DFT results

formula, space group, case, method, remark, result
"Si0.5Ge0.5(100)-(2×1), with one H on each dimer atom", -, "O atom (in C4H12HfO4; bonded to C and Hf; O-C 1.40 Å, O-Hf 1.95 Å) of reacted Hf(OMe)4 (inserted into a surface Ge-Si bond), coverage 0.82 per nm²", HSE06 ΔSCF on r2SCAN+rVV10 geometries, not checked against measurements; one random arrangement of the alloy; other products may be lower, O 1s BE shift (ref. O bound to C and Hf in Hf(OMe)4 vapor) -0.99 eV
periclase (magnesia), -, "phosphorus-on-oxygen substitution, q = 0, S = 1/2, approximately D_3d symmetry", DD-PBE0 on HSE06 geometries, -, spin population summed over all Mg atoms 0.16 electrons; spin population summed over all O atoms 0.23 electrons; spin population summed over all P atoms 0.61 electrons
pair of neutral Ru and Os atoms in vacuum, -, "lowest state found, referenced to the free atoms", scalar-relativistic r2SCAN, "not checked against measurements; lacks spin-orbit coupling, which matters here", V(r = 1.1 Å) 138.8 eV; V(r = 1.2 Å) 81.90 eV; V(r = 1.3 Å) 47.00 eV; V(r = 1.4 Å) 25.71 eV; V(r = 1.5 Å) 12.87 eV; V(r = 1.6 Å) 5.291 eV
alpha-quartz SiO2, P3221, "P on Si's site next to interstitial H, charge 0", r2SCAN, such values missed their lab check, initial-state O 1s core-level binding energy shift relative to the pristine crystal for an atom 4.2 Å from the defect center -0.17 eV; initial-state O 1s core-level binding energy shift relative to the pristine crystal for an atom 4.9 Å from the defect center -0.17 eV
the reaction CH3NHCH2* → CH3NHCH* + H* on Ru(10-11), -, -, rev-vdW-DF2, this method missed its lab check, activation energy from the adsorbed reactant 0.35 eV
gaseous GeH, -, name: germylidyne radical, ωB97M-V//ωB97X-D3(BJ), -, "Ge 4p contribution to the orbital from which the electron is removed in vertical ionisation 97 %; r_rms (ionized orbital, vertical ionization) 1.6 Å"
free-standing (011) slab of polar orthorhombic (Pca21) HfO2 with 8 cation layers, -, "spontaneous polarization along c, positive termination gains 1 F⁻ and negative termination has 1 O swapped for F, both per 37 Å²", HSE06 on r2SCAN+rVV10 geometries, not checked against measurements, "specific surface energy (mean of both faces, relative to the crystal and free HF and H2O at 0 K) 0.9 J m⁻²; energy with respect to the bulk monoclinic (P21/c) phase and isolated HF and H2O molecules at 0 K 335.1 meV per cation; bulk energy of the parent phase with respect to monoclinic P21/c bulk 72.4 meV per cation; ΔE_vac (P+ surface minus P− surface) 2.24 eV"
a-GaZnO (Ga:Zn = 5:1), -, "O atom (neighbours Ga at 1.81 Å (which has 4 O), Zn at 1.90 Å (4 O), Zn at 1.97 Å (5 O); 2.46 Å from the defect) at an O vacancy holding two H (charge +1; as unbonded H and H on metal; the missing O was bonded to 3 Ga; nearest metals Ga at 1.7 Å, Ga at 2.1 Å, Ga at 2.5 Å, Ga at 3.0 Å and Ga at 3.4 Å)", LAK on r2SCAN geometries, a learned potential made the glass; this form is never the stable one in HSE06, local s spin magnetization inside the PAW sphere 0.003 electrons; p contribution to the atom's net spin in its projector augmented-wave (PAW) sphere 0.057 electrons